Simulation summary

- α-cristobalite SiO2(101) surface with 4.9 single silanol groups/nm², reaction O-GaEt2* + H2O2 → O-GaEt(OEt)* + H2O (oxidant's insertion; following O-H* + GaEt3 → O-GaEt2* + C2H6; the grafted Ga is bonded to one O and one OH of the surface), 1.63 nm² cell: r2SCAN+rVV10 (remark: not checked against measurements; a higher saddle may lie on the way; the saddle covers only a later part of the step; the saddle covers only part of the step) reverse barrier from the adsorbed products 0.11 eV
- a-HfO2 terminated by OH at an areal density of 6.7 nm⁻², band of the O-H stretch of OH bonded to Hf (one mode per cell) at the reacting site before the step O-H* + HfCl4 → O-HfCl3* + HCl, 1.2 nm² cell: rev-vdW-DF2 (remark: one small patch, and a learned potential made the glass) avg. bond length (stretching bonds) 0.969 Å